An In atom (neighbours O at 2.08, 2.28, 2.31, 2.38 and 2.47 Å; nearest metal Zn at 2.92 Å; 2.24 Å from the defect) with the most spin in its sphere at an O vacancy holding two H (charge +1; as one H on metal and a hydroxyl; the missing O was bonded to 1 In and 2 Ga; nearest metals Ga at 2.0 Å, Ga at 2.2 Å, In at 2.3 Å, Zn at 2.9 Å and Zn at 3.0 Å) in am-InGaZnO₄ was studied in DFT (r2SCAN) (remark: not checked against measurements; a learned potential made the glass; it may ionize in a larger cell; this method's Ga and In couplings were 30 to 70% too small in two measured radicals; the isotropic part lacks core polarization; this form is never the stable one in HSE06), where its A_iso(¹¹⁵In) equals 5810 MHz, its smallest-magnitude principal value of the ¹¹⁵In hyperfine tensor equals 5753 MHz, its ¹¹⁵In hyperfine interaction along the principal axis of second-strongest coupling equals 5754 MHz and its principal value of A(¹¹⁵In) with the largest magnitude equals 5921 MHz.